* hydroxylated monoclinic ZrO2(001), with 7.5 bridging OH per nm², band of the bend of OH bonded to two Zr (the 4th highest in wavenumber of 4 such; one mode per cell) at the reacting site after the step O-H* + MoO2Cl2 → O-MoO2Cl* + HCl, 1.1 nm² cell: rev-vdW-DF2 (remark: such values missed their lab check in r2SCAN+rVV10; the product may have lower forms; less sure, as it couples to atoms that were held) harmonic vibrational frequency 620 1/cm
* Ge, N_Ge-Sn_Ge pair, at the measured lattice, charge -1, Cs symmetry, local vibrational mode: the highest of 2: RPBE (remark: the structure may be metastable in r2SCAN) harmonic vibrational frequency (64-site supercell, single k-point) 601 1/cm
* β-Si3N4(0001) with 6.0 NH2/nm² and 6.0 NH/nm², band of the symmetric C-H stretch of CH3 bonded to N (mixed with the C-H stretch of CH3 bonded to N; 2 modes per cell) at the reacting site after the step N-H* + Mo(NtBu)2(NMe2)2 → N-Mo(NtBu)2(NMe2)* + HNMe2, 1.5 nm² supercell: r2SCAN+rVV10 (remark: such values missed their lab check in r2SCAN+rVV10; the product may have lower forms) intensity-weighted average harmonic wavenumber 2931 1/cm, anharmonicity-corrected wavenumber (Morse model) 2792 1/cm, harmonic frequency of the deuterated isotopologue (D replacing H) 2109 1/cm
* α-cristobalite SiO2(101) with 4.9 single silanols per nm², band of the symmetric Si-C stretch of CH3 bonded to Si (mixed with the symmetric Si-O stretch of O bonded to two Si; one mode per cell) at the reacting site before the step O-SiMe3* + [AlMe2(OiPr)]2 → O-Al2Me3(OiPr)2* + SiMe4 (earlier: SiMe3(NMe2) binds at O-H and loses NMe2 as HNMe2), 1.6 nm² cell: GGA-PBEsol (remark: such values missed their lab check in r2SCAN+rVV10; less sure, as it couples to atoms that were held) harmonic vibrational frequency 586 1/cm
* 2H-WS2 (P63/mmc), N on S's site next to Ta on W's site, 2H polytype, at the measured lattice, charge 0, Cs symmetry, local vibrational mode: the 3rd highest of 4: GGA-PBEsol harmonic frequency 585 1/cm
* (001) face of silicon (2×1 structure, rest of the surface covered with H), band of the twist of GeH2 bonded to Ge and Si (mixed with the wag of GeH2 bonded to Ge and Si; one mode per cell) at the reacting site after the step Ge2H6(g) → Ge2H5* + H* (at the two atoms of one dimer (bare Si and bare Si)), 2.4 nm² supercell: r2SCAN+rVV10 (remark: the product may have lower forms) harmonic vibrational frequency 652 1/cm, harmonic frequency of the deuterated isotopologue (D replacing H) 468 1/cm
* bare molybdenum (110) substrate, band of the up-and-down vibration of H bonded to three Mo (mixed with the in-plane vibration of H bonded to three Mo; the higher in wavenumber of 2 such; one mode per cell) at the reacting site before the step SiH2* → SiH* + H* (earlier: SiH4 dissociates at its bond to H, then the fragment gives H to the face), 1.1 nm² supercell: rev-vdW-DF2 (remark: such values missed their lab check in r2SCAN+rVV10) harmonic vibrational frequency 1175 1/cm
* cubic Y2O3, Si_Y-O_i pair, charge -1, C1 symmetry, local vibrational mode: the highest of 5 found about its light atoms, mainly a stretch of Si-O: RPBE at r2SCAN's lattice (remark: its lab check passed, but had no case like this) harmonic frequency 905 1/cm
* OH-terminated 4H-SiC(0001) (one OH per surface Si atom), band of the O-H stretch of hydrogen-bonded OH bonded to Si (the 2nd highest in wavenumber of 3 such; one mode per cell) at the reacting site after the step O-H* + Hf(NMe2)4 → O-Hf(NMe2)3* + HNMe2, 1.0 nm² supercell: r2SCAN+rVV10 (remark: an idealized termination; the product may have lower forms) harmonic vibrational frequency 3477 1/cm, harmonic frequency of the deuterated isotopologue (D replacing H) 2535 1/cm
* AlN, B_Al-V_N pair, charge +3, Cs symmetry, local vibrational mode: the 2nd highest of 2: PBEsol at r2SCAN's lattice (remark: may lie within the host's longitudinal optical band) harmonic frequency 968 1/cm
* α-Al2O3(0001) (hydroxylated, bridging OH: 15.3 nm⁻²), band of the umbrella of CH3 bonded to Si (2 modes per cell) at the reacting site before the step O-H* + O-SiMe2(NMe2)* → (O)2SiMe2* + HNMe2 (earlier: SiMe2(NMe2)2 binds at O-H and loses NMe2 as HNMe2), 1.4 nm² supercell: GGA-PBEsol (remark: such values missed their lab check in r2SCAN+rVV10) intensity-weighted average harmonic wavenumber 1187 1/cm
* MgO (Fm-3m), B on Mg's site next to N on O's site, charge -2, C4v symmetry, local vibrational mode: the only one, mainly a stretch of B-N: RPBE at r2SCAN's lattice (remark: its lab check passed, but had no case like this) harmonic frequency 1340 1/cm
* amorphous InGaZnO4 with 6.9 OH per nm², band of the wag of SiH2 bonded to N and O (one mode per cell) at the reacting site before the step O-SiH2(NHtBu)* + H2O → O-SiH2(OH)* + tBuNH2 (earlier: SiH2(NHtBu)2 binds at O-H and loses NHtBu as tBuNH2), 1.2 nm² cell: GGA-PBEsol (remark: such values missed their lab check in r2SCAN+rVV10; one small patch, and a learned potential made the glass) harmonic vibrational frequency 871 1/cm
* cubic BAs (F-43m), H_i center, charge -1, C3v symmetry, local vibrational mode: the highest of 4, mainly a stretch of B-H: HSE06 at r2SCAN's lattice harmonic vibrational frequency (64-site supercell, single k-point) 2416 1/cm
* α-quartz GeO2 (P3121), Y_Ge-H_i pair, charge 0, C1 symmetry, local vibrational mode: the highest of 4, mainly a stretch of O-H: PBEsol at r2SCAN's lattice harmonic vibrational frequency (72-site supercell, single k-point) 3069 1/cm
* HfZrO4 (Pc), C on O's site next to Y on Hf's site, polar orthorhombic phase, Hf and Zr in alternate (001) planes, charge -1, at a 4-fold site of O, C1 symmetry, local vibrational mode: the only one, an asymmetric Zr-C-Hf stretch: HSE06 at r2SCAN's lattice (remark: its lab check passed, but had no case like this) harmonic frequency 852 1/cm
* pristine (010) face of beta-Ga2O3, band of the torsion of CH3 bonded to Si (mixed with the rock of CH3 bonded to Si; one mode per cell) at the reacting site after the step SiMe3(NMe2) → SiMe3* + NMe2*, 1.4 nm² supercell: r2SCAN+rVV10 (remark: such values missed their lab check in r2SCAN+rVV10; the product may have lower forms; less sure, as it couples to atoms that were held) harmonic vibrational frequency 320 1/cm, harmonic frequency of the deuterated isotopologue (D replacing H) 258 1/cm
* 2H-MoS2 (P63/mmc), F on S's site next to N on S's site, 2H polytype, at the measured lattice, charge -1, Cs symmetry, local vibrational mode: the 3rd highest of 5: r²SCAN harmonic frequency 567 1/cm, ν̃_harm (¹⁴N → ¹⁵N at the defect's N) 551 1/cm
* bixbyite In2O3 (Ia-3), N on O's site next to Zn on In's site, charge +4, C1 symmetry, local vibrational mode: the 3rd highest of 4 found about its light atoms: RPBE at r2SCAN's lattice (remark: its lab check passed, but had no case like this; the defect has a further local mode, which wasn't calculated) harmonic frequency 772 1/cm
* HfO2 (Pca21), Ti on Hf's site next to interstitial H, charge -2, C1 symmetry, local vibrational mode: the 3rd highest of 3: PBEsol at r2SCAN's lattice harmonic frequency 1047 1/cm
* tetragonal SnO, K_Sn-H_i pair, charge 0, C1 but nearly Cs symmetry, local vibrational mode: the 3rd highest of 3, a bend or wag of H across its bond to O: RPBE at r2SCAN's lattice (remark: the structure may be metastable in r2SCAN) harmonic frequency 752 1/cm
* diamond (C), Sn_C-C_i pair, charge +1, Cs symmetry, local vibrational mode: the highest of 4 found about its light atoms: HSE06 at r2SCAN's lattice (remark: the defect has a further local mode, which wasn't calculated) harmonic frequency 2003 1/cm
* W(110) with a (2×1) half-layer of O in threefold hollows, band of the W-O stretch of O bonded to Hf and three W (the 2nd highest in wavenumber of 3 such; one mode per cell) at the reacting site after the step HfCl4 → HfCl3* + Cl*, 1.1 nm² supercell: r2SCAN+rVV10 (remark: such values missed their lab check in r2SCAN+rVV10; the product may have lower forms) harmonic vibrational frequency 524 1/cm
* InP, P_In-V_In pair, charge -1, Cs symmetry, local vibrational mode: the 8th highest of 10 found about its light atoms, mostly of atoms other than the defect's P, in a phonon gap: r²SCAN (remark: its lab check passed, but had no case like this; further local modes may be missing) harmonic frequency 253 1/cm
* Si0.5Ge0.5(100)-(2×1) at 1 ML H coverage (one H on each dimer atom), band of the skeletal bend at N bonded to two C and Hf (mixed with the skeletal bend at Hf bonded to three N and Si; 3 modes per cell) at the reacting site after the step Si-H* + Hf(NEtMe)4 → Si-Hf(NEtMe)3* + HNEtMe, 1.2 nm² supercell: rev-vdW-DF2 (remark: one random arrangement of the alloy; the product may have lower forms) intensity-weighted average harmonic wavenumber 413 1/cm